[RPBE] hcp Ru asymmetric 77° GB (9 -5 -4 -3)/(-3 8 -5 -7) with interstitial O, site ranked 35 of 116 by stability with a machine-learned interatomic potential (1 = most stable), 1.09 solute atoms/nm² (remark: not checked against measurements; the solute changed the boundary's structure; it moved off that site as it relaxed): segregation energy from its most stable site in bulk Ru (negative if bound) = -1.30 eV